Calculated properties

When Nb2Ti2CN (Pm) is calculated with DFT-PBE, the volumetric mass density is 6.388 g/cc, the average nearest-neighbour interatomic distance is 2.121 Å, the lattice constant a is 4.967 Å, the lattice constant b is 3.095 Å, the lattice constant c is 5.200 Å and the lattice angle β of the conventional cell is 90.26 °.
When Cu2GePAs (P4mm) is calculated with DFT-PBE, the E_f is 0.1 eV atom⁻¹.
We ran DFT-PBE on Sr3ZrSn2O9 (P-3m1) and found that its lowest zone-centre optic mode frequency (negative when imaginary) is -123.5 cm^-1.
We ran PBE+D3(BJ) on In6AlAs4Sb3 (Imm2) (+1% biaxial strain in the (001) plane) and found that its cell volume per atom is 31 Å3/atom.
We ran DFT-PBE on Ti4CdMgO8 (F-43m, no. 216) (on the lattice of MgNiTi4O8) and found that its magnetic moment per atom is 0.1 μ_B/atom.
We ran PW91 on TlNa2 (P6/mmm) and found that its direction-averaged Drude plasma frequency is 5.251 eV, its ω_p (basal plane) is 3.952 eV, its intraband plasma frequency ω_p (E ∥ c) is 7.175 eV, its product of resistivity and electron mean free path, averaged over directions is 15.23 10⁻¹⁶ Ω m², its in-plane ρλ product is 24.75 10⁻¹⁶ Ω m² and its ρ × λ parallel to the c axis is 8.607 10⁻¹⁶ Ω m².
We ran PBE+D3(BJ) on HfZrSi2O8 (Amm2) (at 6 GPa) and found that its largest O–ligand distance in the first coordination shell is 2.538 Å and its (V − V_0)/V_0 is -8.901 %.
We ran MACE-MPA-0 (machine-learned potential) on CrHf (P-6m2, no. 187) and found that its cell volume per atom is 18 Å3/atom.
When simple cubic Sb (at 1.5 GPa) is calculated with DFT-r2SCAN, the DOS near E_F (about ±0.2 eV) is 0.445 states/eV per atom and the average Fermi velocity is 16.76 10⁵ m/s.
When Co9NbTa2 (P-3m1, no. 164) is calculated with SevenNet-0 (machine-learned potential), the cell volume per atom is 12 Å3/atom.
When Ti2SrCaO6 (Pmm2, no. 25) (+2.25% uniaxial strain along [100]) is calculated with DFT-PBE, the E(ε) − E(0) is 3.749 meV per atom and the σ_uniaxial (tensile > 0) is 4.437 GPa.
When SnZnPAs (Pmm2, no. 25) (+1% uniaxial strain along [010]) is calculated with PET-OMat-S (machine-learned potential), the lowest zone-centre optic mode frequency (negative when imaginary) is 68.14 cm^-1.